1. Zn6NbY5 in Immm, #71: PET-MAD-S 1.6 (machine-learned potential) heat of formation -0.3 eV per atom
2. BiAlTe in Pnma, #62: GW (G₀W₀@HSE06) onset of the high-absorption region (α ≥ 10/μm) 2.340 eV, reflectance at 589 nm 35.88 %, n at 589 nm 3.982, absorption index k at 589 nm 0.138, n at 193 nm 1.239, absorption index k at 193 nm 2.288
3. magnesium phosphide in C2/m, #12: HSE06 cell parameter a 15.71 angstrom, b lattice parameter 3.987 angstrom, lattice parameter c 9.672 angstrom, ρ 2.256 g/cm³, mean nearest-neighbour distance 2.528 angstrom, β (conventional cell) 100.6 degrees [experiment: Mg3P2 (Ia-3): density = 2.055 g/cm³]
4. h-boron nitride, uniaxially strained by -2.4% along [1-100]: r2SCAN+rVV10 elastic strain energy 14.68 meV per atom, applied uniaxial stress (σ > 0 for tension) -22.01 GPa